r2SCAN meta-GGA predicts that Fe_Al at the (101̄0) IDB* inversion domain boundary in aluminum nitride (P6₃mc) (in the q = 0 charge state) has a local magnetic moment on Fe in the site adjacent to the fault plane of 3.88 Bohr magnetons and a magnetic moment of the iron atom at a site remote from the fault plane of 3.89 Bohr magnetons.
scalar-relativistic ωB97M-V predicts that an isolated neutral Rh–Ir atom pair (lowest-energy electronic solution found, vs. two non-interacting atoms) (remark: not checked against measurements) has an interaction energy at a separation of 0.9 Å of 408.7 eV and an interaction energy at a separation of 1 Å of 244.5 eV.
DD-RSH-CAM gives a Ru dopant on a Hf site in hafnium silicate (I4₁/amd) a zero-phonon line (ZPL) for hole capture at q = -2 of 5.55 eV, a reorganization energy for hole capture by the q = -2 defect of 0.89 eV, an average vibrational quantum for hole capture by a center of charge -2 of 88 meV, a lower bound on the electron–phonon coupling strength (Huang–Rhys S) for hole capture at defect charge -2 of 10.2, a classical activation energy for non-radiative capture of a hole by the defect with charge -2 of 6.08 eV and a photoluminescence peak energy for radiative recombination of a valence-band hole with the defect in charge state -2 of 4.66 eV.
LAK ΔSCF on r²SCAN geometries predicts that a Pt atom (bonded to 9 Pt at 2.69 to 3.02 Å and 2 Hf at 3.13 to 3.29 Å; 0.3 Å outside the electrode's outer plane) in a stack of monoclinic HfO2(010) between Pt(111) electrodes (remark: atoms' shifts narrowly missed their lab check; one small model of the interface) has a Pt 4f binding energy shift relative to the average peak position in the electrode interior of -0.09 eV.
RPBE on rescaled rev-vdW-DF2 geometries predicts that substitutional N on the Si site 2.3 Å below the Mo/Si-terminated (110) surface of tetragonal MoSi₂ (relaxed N position: off-site) (remark: the same calculation in rev-vdW-DF2 missed its lab check on pure metals) has a substitution energy of N for Si (N referenced to gas-phase NH₃ minus 3/2 H₂, Si to solid Si) of 3.99 eV and a ΔE_seg (this site minus the equivalent site at 4.5 Å depth) of -0.37 eV.
DFT-LDA predicts that wurtzite Al₀.₆₇Sc₀.₃₃N doped with 12.5% B on the cation sites (zero stress, one Al₂₆Sc₁₆B₆N₄₈ special quasirandom structure (SQS), single-domain) (remark: the same calculation in r2SCAN+rVV10 missed its lab check) has a piezoelectric tensor component d33 of 39.1 pm/V, a piezoelectric tensor component d31 of -13.2 pm/V, a piezoelectric tensor component d15 of -2.4 pm/V and a d33,f with in-plane substrate clamping, along c of 17.79 pm/V.
PBE0-D3(BJ)/SMD//B3LYP-D4 predicts that the aqueous cleavage of the In-N bond of [In(OH)3-NH2]⁻ (a cluster model of InN in an alkali) by water (3 extra explicit H2O, pure water, hydrolysis reaction) (remark: this method missed its lab check; the change with temperature is unreliable; the metal has fewer neighbors than in many solids, so may react far more easily than its film; the metal may hold too few waters; ωB97M-V's barriers on metals are below measured ones) has a log10 of the Eyring rate constant per bond (s⁻¹) in pure water at 80 °C of 9.1 and a log10 of the Eyring rate constant per bond (s⁻¹) in pure water at 160 °C of 9.9.
LAK on r²SCAN geometries gives an In atom (with a share of the trapped electrons; neighbours O at 2.17, 2.18, 2.22 and 2.25 Å; nearest metal In at 2.94 Å; 3.19 Å from the defect) at interstitial H (charge -1; as a hydroxyl; nearest metals Zn at 2.2 Å, Ga at 2.2 Å, Ga at 2.6 Å, Zn at 2.8 Å and In at 3.1 Å) in amorphous InGaZnO4 (remark: such values missed their lab check, which had only other elements; a learned potential made the glass; metals trap two of the electrons, and in HSE06 such forms are almost never as stable as charge +1; includes a lasting rearrangement of the glass) a ¹¹⁵In C_Q of 244 MHz and a quadrupolar asymmetry parameter ηQ of 0.47.
PBEsol on r²SCAN+rVV10 geometries gives the 6-cation-layer unsupported (112) slab of anatase TiO₂ (space group I41/amd) (each surface carrying 1 added NH₃ per 29 Å²) (remark: not checked against measurements; these methods wrongly put other TiO2 phases below rutile) an energy with respect to bulk rutile (P42/mnm) and gas-phase NH₃ at 0 K of -7.0 meV per cation and a bulk transformation energy from rutile (P42/mnm) to the polymorph from which the slab was cut of -63.4 meV per cation.
r²SCAN-D4//ωB97X-D3(BJ) predicts that gaseous W(CO)4(PF3) (name: tetracarbonyl(trifluorophosphine)tungsten) (remark: not checked against measurements) has a VIE of 8.63 eV, an adiabatic ionization potential of 8.48 eV, a vertical electron affinity of 2.15 eV, an AEA of 2.46 eV and a first VDE of the corresponding monoanion of 2.66 eV.
DD-RSH-CAM gives a N dopant on a C site in boron carbide (Cm) (2a site, CN = 4 (B), d_avg = 1.56 Å) (remark: this method missed its lab check) a maximum stable charge state, q_max of 1 e and a lowest thermodynamically stable charge state of -1 e.
rev-vdW-DF2 predicts that the CH₃NH* → CH₃* + NH* step on the Al-terminated (110) facet of γ-TiAl (remark: this method missed its lab check) has a transition-state energy relative to the adsorbed reactant of 1.72 eV.
ωB97M-V//ωB97X-D3(BJ) predicts that gaseous Al(O)Me (name: methyloxoaluminium) has an O 2p character of the vertically ionized orbital of 86 %, an Al 3p character of the vertically ionized orbital of 11 % and an RMS radius of the orbital vacated by vertical ionization of 1.1 angstrom.
r2SCAN meta-GGA predicts that N on O's site in amorphous Ga-Zn oxide (Ga:Zn = 5:1) (at an O site originally bonded to Ga at 1.84 Å, Ga at 1.92 Å, Ga at 1.96 Å) (remark: a learned potential made the glass; not checked against measurements, and a related check on crystals missed; one site in one model) has a ΔE_rxn of O vacancy filling (½N₂ reference, charge 0 → -1, EF = EC, negative when favored) of -0.93 eV and a ΔE_rxn of O vacancy filling (½N₂ reference, charge +2 → -1, EF = EC, negative when favored) of -0.73 eV.
DFT (PBEsol) gives a (001) superlattice of perovskite SrTiO3 and BaZrO3 (3 and 1 cation planes in turn, stress-free, space group Pc, pseudocubic axes a ≤ b, single domain at 0 K and fixed strain) (remark: the same calculation in r2SCAN+rVV10 missed its lab check; the cell is polar, so this may be a frozen ferroelectric's response; omits the quantum motion that keeps real SrTiO3 non-polar) a lowest eigenvalue of ε(0) of 38.5, a second-largest eigenvalue of the total (electronic + ionic) dielectric tensor of 61.1 and a static relative permittivity εr (maximum principal value) of 85.5.
r2SCAN meta-GGA gives WSi2 (I4/mmm) (C11b structure, in biaxial tension in (100), equal strains in the plane, free along its normal) a stiffness of the softest long-wavelength acoustic mode at 6% biaxial strain of 118.1 GPa and a stiffness of the softest long-wavelength acoustic mode at 8% biaxial strain of 84.4 GPa.
PBEsol on r²SCAN geometries predicts that amorphous Si₃N₄ with one added Rh atom (-1 charge state, Fermi level at the middle of the gap, averaged over supercells using the most stable site in each) (remark: not checked against measurements; a learned potential made the glass; the guest binds to a flaw of the glass in some cells; this method may prefer other sites) has a solution energy relative to bulk Rh of 1.58 eV and a formation energy with μ_Rh set to the energy of an isolated Rh atom of -5.09 eV.
B3LYP-D4/C-PCM gives the first intermediate in the aqueous cleavage of the Si-Si bond of Si(OH)3-SiH3 (a cluster model of silicon) by water (helped by F⁻) (3 further explicit waters, etchant at 1 mol/L, associative path; at this point: adduct) a Si–Si distance to the leaving group of 2.355 angstrom.
DFT (PBEsol) predicts that perovskite-structured SrTiO₃ ((001) film at +2% biaxial strain, space group Ima2) (remark: not checked against measurements) has a strain energy referenced to the fully relaxed, stress-free cell of 29.1 meV per formula unit and an avg. in-plane stress (tensile +, compressive −) of 3.9 GPa.
RPBE//rev-vdW-DF2 predicts that cyclo-C(CH₂CH₃)CH₂CH₂CH₂CH adsorbed on Ir(111) (remark: the same calculation in rev-vdW-DF2 missed its lab check) has an Ead (negative = bound) of 0.36 eV and a reaction energy of formation from gaseous CH₄ and gaseous H₂ of 7.15 eV.
non-spin-polarized r²SCAN+rVV10//rev-vdW-DF2 gives the reaction Ti(N(CH3)2)Cl2* → Ti(N(CH3)2)Cl* + Cl* on TiN(100) (remark: the same calculation in rev-vdW-DF2 missed its lab check; these minima needn't be the lowest) a ΔE‡_fwd relative to the local minimum adjoining the TS on the reactant side of 0.858 eV and a reverse reaction barrier, Eb,rev, from the minimum reached by downhill relaxation from the TS to the product side of 0.287 eV.
HSE06 at r²SCAN's lattice gives the Mg–H complex (Mg_C–Hᵢ) in diamond (carbon) (+1 charge state, slightly distorted from C3v to Cs) a H-C bond distance at the defect site of 1.016 angstrom.
PBEsol + Landauer transport predicts that a CsCl-type NiAl bicrystal misoriented by 35.4° with Ni-for-Al substitution at its asymmetric Σ27 (1 4̄ 1)/(1̄1 4̄ 5) boundary (most stable configuration found, antisite areal density 3.83 nm⁻²) (remark: the same calculation in r2SCAN missed its lab check on pure metals' clean boundaries; includes any change in the boundary's own structure) has a RA_doped − RA_clean of 0.137 fΩ m².
LAK ΔSCF on r²SCAN geometries gives an O atom (neighbours Zn at 1.92 Å (which has 4 O), Zn at 1.97 Å (6 O), In at 2.12 Å (5 O), Ga at 2.17 Å (6 O); 2.95 Å from the defect) at an O vacancy (charge 0; the missing O was bonded to 1 In, 1 Ga and 2 Zn; nearest metals Zn at 1.8 Å, Ga at 2.1 Å, In at 2.5 Å, Zn at 2.6 Å and Zn at 2.9 Å) in amorphous multicomponent oxide with In, Ga and Zn cations in a mole ratio of 1:1:2 (remark: not checked against measurements; a learned potential made the glass) a ΔBE(O 1s) relative to the O mean in the defect-free film of -0.43 eV.
r²SCAN+rVV10 predicts that SiCl₄ adsorbed on the clean Ru(101̄0) surface (coverage 1.09 per nm², reacted: split into SiCl2 (on Ru) and 2 × Cl (on Ru), 2 Si-Cl bonds opened) (remark: this method missed its lab check; other products may be lower) has an adsorption energy of the reacted state relative to the gas-phase molecule (negative if exothermic) of -4.68 eV.
detailed balance with unit sticking on RPBE//rev-vdW-DF2 predicts that C₂H₂ adsorbed on the Si-terminated TaSi₂(101̄2) surface (remark: the same calculation in rev-vdW-DF2 missed its lab check on binding energies) has a log10(k_des/s⁻¹) at 200 °C of -3.1, a log10(k_des/s⁻¹) at 300 °C of 0.4 and a log10(k_des/s⁻¹) at 400 °C of 2.9.
ωB97M-V//ωB97X-D3(BJ) predicts that the reaction CHClBrI⁺(g, rearranged) → CHBrI(g) + Cl⁺(g) (remark: not checked against measurements) has an energy change on dissociation at 0 K of 6.61 eV.
HSE06-D3(BJ)//r²SCAN+rVV10 gives the reaction C6H11O* + H* → C6H12O at a full inhibitor layer of 3-hexyne (bound by hexyne + H* → C6H11*; 3.0 per nm²) on hydroxylated m-ZrO₂(1̄11) with 4.5 × 10¹⁴ bridging OH/cm² (surface cell area 1.33 nm²) (remark: r2SCAN+rVV10 missed its lab check on layers' densities and losses) a barrier height of 1.29 eV, a reaction energy with products adsorbed of 1.09 eV, an energy of reaction to the separated products of 2.32 eV and an energy cost of desorbing the volatile by-product of 1.23 eV.
scalar-relativistic ωB97M-V predicts that an isolated neutral Xe–Au atom pair (head-on impact, CM-frame energies, lowest electronic state obtained) (remark: not checked against measurements) has a minimum internuclear distance at a collision energy of 1 eV of 2.343 angstrom, a minimum internuclear distance at a collision energy of 3 eV of 2.111 angstrom, a minimum internuclear distance at a collision energy of 10 eV of 1.839 angstrom, a minimum internuclear distance at a collision energy of 30 eV of 1.578 angstrom, a minimum internuclear distance at a collision energy of 100 eV of 1.290 angstrom and a minimum internuclear distance at a collision energy of 300 eV of 1.039 angstrom.
PBEsol on HSE06 geometries predicts that F on C's site next to N on C's site in 4H-SiC (P63mc) (4H polytype, charge -1, spin 1/2, on the hexagonal site of C and the quasi-cubic site of C, about C1 symmetry, nucleus: Si with 3 C at 1.88 to 1.96 Å and 1 F at 2.01 Å, with the most spin) has a net unpaired spin inside the atomic Voronoi polyhedron of 0.212 electrons.
PBEsol on r²SCAN geometries predicts that amorphous TaC with one added Ir atom (initial guess: largest voids, structure relaxed, mean across sites) (remark: the same calculation in r2SCAN missed its lab check; a learned potential made the glass; the glass settled further at some sites; other atoms move most in some hops; single hops understate the barrier to diffusion) has a smallest single-jump activation barrier of 2.11 eV and a saddle-point energy of the lowest-barrier hop relative to bulk Ir of 1.01 eV.
ωB97M-V//r²SCAN+rVV10 gives HCl adsorbed on amorphous SiO2 with 2.1 OSiMe3 and 2.1 OH per nm² (coverage 0.69 per nm², intact) (remark: not checked against measurements; one small patch, and a learned potential made the glass; the surface is metastable, as it has a lower form) an energy of adsorption, negative when adsorption is favorable of -0.38 eV.